DFT results

clean (0001) surface of β-Si3N4, C atom (bonded to 2 H, N and C; C-N 1.49 Å, C-C 1.52 Å) of intact adsorbed SiH2(NEt2)2, surface concentration Γ = 0.67 nm⁻² by PBEsol ΔSCF on r²SCAN+rVV10 geometries (remark: not checked against measurements; the surface is metastable, as it has a lower form; partly dissociated, with a bond stretched by over 18%; at best metastable, as a reacted form is lower) → C 1s BE shift vs. the C bonded to C, N and 2 H in bis(diethylamino)silane vapour -0.36 eV
hydroxylated (-111) surface of monoclinic HfO2 with 2.3 terminal and 2.3 bridging OH groups per nm², C atom (bonded to 3 H and C; one of 8 alike) of intact adsorbed Ti(OiPr)4, surface concentration Γ = 0.57 nm⁻² by PBEsol ΔSCF on r²SCAN+rVV10 geometries (remark: not checked against measurements) → core-level C 1s binding-energy shift (relative to C bonded to 3 H and C in gaseous Ti(OiPr)4) -0.44 eV
bare Ru(0001), C atom (bonded to 3 H and N; one of 4 alike) of intact adsorbed Zr(NEtMe)4, coverage 0.63 per nm² by PBEsol ΔSCF on r²SCAN+rVV10 geometries (remark: not checked against measurements) → core-level C 1s binding-energy shift (relative to C bonded to 3 H and N in gaseous Zr(NEtMe)4, a mean over 4 such atoms, after adding the adsorbate-free surface's work function) -0.31 eV
amorphous SiO2 with 4.1 OH per nm², C atom (in C5H15N2Si; bonded to 3 H and N; one of 4 alike) of the adsorbed product of the step O-H* + SiMe2(NMe2)2 → O-SiMe(NMe2)2* + CH4, coverage 0.69 per nm² by HSE06 ΔSCF on r²SCAN+rVV10 geometries (remark: not checked against measurements; one small patch, and a learned potential made the glass; the surface is metastable, as it has a lower form; the product may have lower forms) → C 1s core-electron binding energy shift (ΔCEBE) from C with 3 H and one N as bonded neighbors in an isolated Me2Si(NMe2)2 molecule -0.08 eV
bare monoclinic ZrO2(-111), C atom (bonded to 3 H and Al) of intact adsorbed AlMe2Cl, coverage 0.75 per nm² by HSE06 ΔSCF on r²SCAN+rVV10 geometries (remark: not checked against measurements) → C 1s binding energy shift relative to C bonded to 3 H and Al in gas-phase AlMe2Cl -1.60 eV
diamond-cubic germanium in No. 227, Bi–C complex (Bi_{Ge}–C_{Ge}), at the measured lattice, charge +1, atom: C with 3 Ge at 2.08 Å and 1 Bi at 2.39 Å, part of the defect by HSE06 ΔSCF on r²SCAN geometries (remark: such values missed their lab check; one k-point can split like atoms by about 0.3 eV) → C 1s binding energy minus that of carbon substituting for germanium in charge state 0 0.23 eV
bare α-Al2O3(0001), C atom (bonded to O and Co, and to O of the surface) of intact adsorbed dicobalt hexacarbonyl tert-butylacetylene, coverage 0.73 per nm² by HSE06 ΔSCF on r²SCAN+rVV10 geometries (remark: not checked against measurements; a bond of the surface opens; less sure, as electrons probably drifted into a level that the hole pulls down) → core-level C 1s binding-energy shift (relative to C bonded to O and Co in gaseous CCTBA, a mean over 6 such atoms) 0.01 eV
Mo(110) with one threefold-site O atom per two top-layer Mo atoms (2×1 periodicity), C atom (in C12H10Co2O6; bonded to O and Co; one of 5 alike) of reacted dicobalt hexacarbonyl tert-butylacetylene (rearranged), surface concentration Γ = 0.55 nm⁻² by PBEsol ΔSCF on r²SCAN+rVV10 geometries (remark: not checked against measurements; other products may be lower) → core-level C 1s binding-energy shift (relative to C bonded to O and Co in gaseous CCTBA, a mean over 6 such atoms, after adding the adsorbate-free surface's work function) -1.36 eV
4H-SiC/SiO2 heterostructure formed on the polar faces, added C atom (bonded to 4 C at 1.61 to 1.69 Å; 5.8 Å into the 4H-SiC from the interface at the Si face (0001) of 4H-SiC) at C on Si's site (charge 0; 5.8 Å into the 4H-SiC from the interface at the Si face (0001) of 4H-SiC) in a stack by HSE06 ΔSCF (remark: atoms' shifts narrowly missed their lab check; one small model of the interface) → C 1s core-level shift relative to the mean binding energy inside defect-free 4H-SiC 3.32 eV
4H-SiC (11-20), clean, C atom (in C2H6ClSi; bonded to 3 H and Si; one of 2 alike) of reacted SiMe3Cl (split into C2H6ClSi (on C and Si) and CH3 (on Si)), surface concentration Γ = 0.93 nm⁻² by PBEsol ΔSCF on r²SCAN+rVV10 geometries (remark: not checked against measurements; other products may be lower) → shift of the carbon 1s binding energy from that of carbon bonded to 3 H and one Si in trimethylsilyl chloride vapour -0.23 eV
bare Cu(111) surface, C atom (bonded to 2 H, N and C; one of 4 alike) of intact adsorbed Hf(NEtMe)4, surface concentration Γ = 0.67 nm⁻² by PBEsol ΔSCF on r²SCAN+rVV10 geometries (remark: not checked against measurements) → core-level C 1s binding-energy shift (relative to C bonded to 2 H, N and C in gaseous Hf(NEtMe)4, after adding the adsorbate-free surface's work function) -0.39 eV
bare W(110) surface, C atom (bonded to 3 H and N; one of 8 alike) of intact adsorbed Zr(NMe2)4, surface concentration Γ = 0.88 nm⁻² by RPBE ΔSCF on r²SCAN+rVV10 geometries (remark: not checked against measurements; at best metastable, as a reacted form is lower) → core-level C 1s binding-energy shift (relative to C bonded to 3 H and N in gaseous Zr(NMe2)4, a mean over 8 such atoms, after adding the adsorbate-free surface's work function) -0.64 eV